DFT results

Q: What does the study of adsorption in BEEF-vdW (on RPBE's structures) give for the (111) surface of cubic MgPtBi (F$\bar{4}$3m, No. 216)?
A: The BEEF-vdW error estimate for E$_{ads}$(H) is 0.09 eV, the Bayesian error estimate for the CH$_3$ adsorption energy (BEEF-vdW) is 0.13 eV and the BEEF-vdW error estimate for the adsorption energy of H relative to that of CH$_3$ is 0.07 eV.